DFT results

| Formula | Space group | Method | Theoretical band-gap energy [eV] |
|---|---|---|---|
| YScS3 | Pnma | hybrid DFT (HSE06) | 2.73 |